DFT results

When ScRuNiGe2 in No. 119 is calculated with SevenNet-0 (machine-learned potential), the G_VRH is 19.79 GPa, the polycrystalline Young's modulus (Hill) is 56.44 GPa, the second-order elastic constant C11 is 139.5 GPa, the second-order elastic constant C12 is 110.1 GPa, the second-order elastic constant C13 is 119.7 GPa and the second-order elastic constant C33 is 198.2 GPa.

We ran PET-OMAD-S (machine-learned potential) on AgAlPbSe4 in No. 82 and found that its G_VRH is 14.07 GPa, its polycrystalline Young's modulus (Hill) is 35.95 GPa, its second-order elastic constant C11 is 36.43 GPa, its second-order elastic constant C12 is 16.23 GPa, its second-order elastic constant C13 is 25.18 GPa and its second-order elastic constant C33 is 43.61 GPa.

We ran PET-OMat-S (machine-learned potential) on Ti2MnFeIr2Al2 in No. 115 and found that its G_VRH is 103.6 GPa, its polycrystalline Young's modulus (Hill) is 265.8 GPa, its second-order elastic constant C11 is 345.8 GPa, its second-order elastic constant C12 is 123.0 GPa, its second-order elastic constant C13 is 141.8 GPa and its second-order elastic constant C33 is 330.2 GPa.

When FeIr3Ni2 in No. 65 is calculated with SevenNet-0 (machine-learned potential), the G_VRH is 82.56 GPa, the polycrystalline Young's modulus (Hill) is 227.1 GPa, the Hill-averaged Poisson ratio is 0.376, the longitudinal sound speed in the polycrystalline material is 5.030 km/s, the aggregate shear-wave velocity VS is 2.246 km/s and the elastic Debye temperature θD is 323.5 K.